Compound & Space group & Theory & Result \\
\hline
GaFe3V & Cmcm, No. 63 & r2SCAN meta-GGA & ρλ along the worst axis 26.8 ×10⁻¹⁶ Ω m²; degree of transport spin polarisation 42 % \\
Ta2Co3Ga & P63/mmc & r2SCAN meta-GGA & unscreened Drude ħω_p 2.94 eV; lowest principal unscreened plasma frequency 2.41 eV; position of the lowest plasmon resonance 19.45 eV; localized surface plasmon resonance quality factor −ε_1/ε_2 at 633 nm 0.02; solar absorptance α_s (opaque) 40 %; luminous transmittance T_lum for a 10 nm thin film 20 % \\
Pd3Yb2Ge5 & Ibam, No. 72 & r2SCAN meta-GGA & D(E_F) with spin-orbit interaction 1.03 per eV per atom \\
CdNaF3 & R3c, No. 161 & r²SCAN shifted to the HSE06 gap & long-wavelength refractive index 1.46; optical permittivity ε_opt 2.13; index of refraction at 589 nm 1.47; static electronic birefringence 0.006; double refraction for 589 nm light 0.006; Abbe no. 67 \\